Calculated properties

Q: What does r2SCAN+rVV10 give for Hg7O6Cl2 (P-1)?
A: The mean atomic volume is 18.2 A^3/atom.